Calculated properties

Q: What does r²SCAN with a full core hole give for an O atom (neighbours Ga at 1.85 Å (which has 4 O), Zn at 1.96 Å (4 O), Zn at 2.03 Å (4 O), In at 2.35 Å (6 O)) in a-InGaZnO4 (defect-free, quenched sample 3, 1 eV broadening, energy scale calibrated to ZnO's measured peak) (remark: such values missed their lab check; a learned potential made the glass)?
A: The oxygen K-edge XAS onset (0.25 Mb cross-section threshold) is 532.38 eV, the normalized first moment of the O K-edge XAS spectrum over 528–548 eV is 538.39 eV, the position of the 1st of 3 absorption peaks at the O K edge is 534.5 eV, the O K-edge absorption peak energy (2nd of 3 peaks) is 537.1 eV and the O K-edge photoabsorption peak location (no. 3 of 3) is 546.4 eV.